Calculated properties

r2SCAN+rVV10 predicts that PtY₄Te₅ [C2/m, no. 12] has a bulk modulus B0 of 38 GPa.

r2SCAN+rVV10 gives Ba3Ag4Bi4 [Immm] a bulk modulus B0 of 48 GPa.